Simulation summary

crystal, space group, theory, result
MgPb3S4, C2/m, SevenNet-l3i5 (machine-learned potential), lowest Γ-point phonon frequency excluding acoustic modes (imaginary reported as negative) 40.68 cm⁻¹
Ta2RuAl3, P63/mmc, GGA-PBEsol, lowest Γ-point phonon frequency excluding acoustic modes (imaginary reported as negative) 86.65 cm⁻¹; phonon resistivity ρph perpendicular to c at T = 300 K 56.57 micro-ohm cm; phonon-induced electrical resistivity in the c direction at 300 K 42.04 micro-ohm cm; e-ph coupling constant 0.485; electronic mean free path at T = 300 K 3.184 nm